Calculated properties

Formula, System, Method, Remark, Result
Co-decorated Σ9 (114)[11̄0] symmetric tilt grain boundary in bcc W, "on W sites, solute coverage 2.35 atoms/nm²", LDA + Landauer transport, the same calculation in r2SCAN missed its lab check on pure metals' clean boundaries; the functionals differ widely on the added resistance; what a magnetic solute adds depends strongly on the functional; the functionals differ on the solute's moment; may not be converged; its magnetic state is unsure, spin-resolved specific resistance (spin up) 2.55 fΩ m²; specific resistance of the spin-down channel 2.55 fΩ m²
"H-transfer step from adsorbed CH₃N(CH)CHCN(CH₂)CH₃ to the Co(0001) surface, CH₃N(CH)CHCN(CH₂)CH₃* → CH₃N(C)CHCN(CH₂)CH₃* + H*", -, harmonic transition-state theory on r2SCAN+rVV10//rev-vdW-DF2, the same calculation in rev-vdW-DF2 missed its lab check on barriers; its magnetic state may differ from rev-vdW-DF2's, "log10 kf(200 °C) in s⁻¹ 6.1; log10 kf(300 °C) in s⁻¹ 7.3; log10 kf(400 °C) in s⁻¹ 8.2; log10 of the reverse rate coefficient in s⁻¹ per surface site at 300 °C, for unit coverages of the reacting species 4.1"
the gas-phase reaction Ni(C2H4)(CO)3 → Ni(C2H4)(CO)2 + CO, -, PBE0-D3(BJ), -, length of the Ni-C bond to the dissociating ligand before dissociation 1.814 Å; Σ(Wiberg-Mayer bond orders) to the leaving ligand 0.61; relaxed force constant of the bond that breaks 199 N/m; sum of Bader atomic charges over the leaving ligand in the reactant -0.15 e; unrelaxed electronic dissociation energy 141 kJ mol⁻¹
"I-transfer step from adsorbed MoI₂ to the Mo(110) surface, MoI₂* → MoI* + I*", -, harmonic transition-state theory on optB88-vdW//rev-vdW-DF2, the same calculation in rev-vdW-DF2 missed its lab check on barriers, "log10 of the reverse rate coefficient in s⁻¹ per surface site at 300 °C, for unit coverages of the reacting species 8.0"
N_O in a-Ga₂O₃, -, r²SCAN, "a learned potential made the glass; not checked against measurements, and a related check on crystals missed; a single hole may be bound too weakly", standard deviation over sites of the effective correlation energy U 0.58 eV
gas-phase dissociative electron attachment e⁻ + GeH3(iPr) → GeH2(iPr)⁻ + H, -, B2GP-PLYP-D3(BJ)//ωB97X-D3(BJ), not checked against measurements, thermochemical threshold at 0 K 2.09 eV
Si-doped polar orthorhombic ZrO₂ (Pca2₁) with Si on 6.25% of cation sites, "-1% biaxial strain relative to the polar phase's (111) plane, lowest-energy orientation for this phase, one Zr₃₀Si₂O₆₄ SQS cell", r²SCAN, not checked against measurements, shortest pseudocubic lattice parameter 5.046 Å; intermediate pseudocubic lattice constant 5.059 Å; longest pseudocubic lattice parameter 5.300 Å
"dehydrated surface of amorphous SiO₂ bearing strained, exposed Si centers and 1.4 free OH groups per square nanometer", "reaction [C6H5N]H* + MoCl5 → [C6H5N]MoCl4* + HCl at a full inhibitor layer of aniline (bound by aniline → C6H6N* + H*; 1.4 per nm²), lateral cell area 1.45 nm², under 10 Pa of gas", transition-state theory on r2SCAN+rVV10, not checked against measurements; one patch of a glass that a learned potential made; the slab has a lower form; with estimated vibrations, log10 of the desorption rate constant of the gaseous product in s⁻¹ at 400 °C 12.0; decadic logarithm of the reaction probability per incident molecule at 400 °C -8.9